{"formula": "Sr2Rh2As2N", "sg": "C2/m", "xc": "DFT-r2SCAN", "density of states at the Fermi level [per eV per atom]": 0.71}
{"formula": "KH2S4", "sg": "P1", "xc": "r2SCAN+rVV10", "conduction-band effective mass [m_e]": 2.30}
{"formula": "InBi", "sg": "P4/nmm", "xc": "r2SCAN+rVV10", "C11 [GPa]": 65.1, "C12 [GPa]": 31.7, "C13 [GPa]": 29.5, "C33 [GPa]": 35.7, "C44 [GPa]": 25.0, "C66 [GPa]": 18.7}
{"formula": "Rb3CeY3Se8", "sg": "R-3m", "xc": "r2SCAN+rVV10", "volume [Å^3/atom]": 32}
{"formula": "BaLa2YRu", "sg": "P4/mmm", "xc": "DFT-r2SCAN", "imaginary part of the interband dielectric function at 3 eV": 13, "imaginary part of the interband dielectric function at 5 eV": 3.6}
{"formula": "Mg2FeCo3", "sg": "R-3m", "xc": "DFT-r2SCAN", "remark": "metallic, and in good metals electrons carry most of the heat", "Pugh ratio (K/G)": 1.80, "longitudinal acoustic velocity [km s⁻¹]": 6.03, "shear-wave speed cs [km s⁻¹]": 3.41, "vm [km s⁻¹]": 3.79, "Debye temp. [K]": 473, "κph,min [W/m·K]": 1.3}
{"formula": "TaNiTe5", "sg": "Cmcm", "xc": "r2SCAN+rVV10", "compression modulus [GPa]": 37}
{"formula": "LaYPd2As2", "sg": "P-3m1", "xc": "DFT-r2SCAN", "colour parameter L*": 75, "CIELAB red-green coordinate a*": 0.00, "CIELAB yellow-blue coordinate b*": 11, "CIE 1976 a,b chroma": 11}